Simulation summary

According to HISS, a Si vacancy decorated with H near the interface of a SiO2 overlayer on the polar faces of 4H-SiC (0.7 Å into the 4H-SiC from interface 1, the Si face, (0001), of 4H-SiC against SiO2) (remark: one site in one model; a metastable level in HSE06; includes a wider rearrangement of the stack; a broken-symmetry spin state; the same calculation in HSE06 missed its lab check) has a transition level above valence band of 4H-SiC (+1/0) of 0.92 eV.